DFT results

| crystal | case | method | remark | integrated IR absorption intensity per cell, polarised along the surface normal [km/mol] |
|---|---|---|---|---|
| amorphous SiO2 with 4.1 OH per nm² | band of the O-H stretch of hydrogen-bonded OH bonded to Si (the higher in wavenumber of 2 such; one mode per cell) at the reacting site before the step O-H* + O-Hf(OH)3* → (O)2Hf(OH)2* + H2O (earlier: HfCl4 binds at O-H and loses Cl as HCl, then H2O replaces the grafted group's Cl with OH, releasing HCl (three times)), 1.5 nm² cell | r2SCAN+rVV10 | not checked against measurements; one small patch, and a learned potential made the glass | 25 |